formula & symmetry & case & theory & calculated bandgap [eV] \\
\hline
Ag2SiTe3 & Cm & +6.75% shear strain between [100] and [010] & MVS & 0.00 \\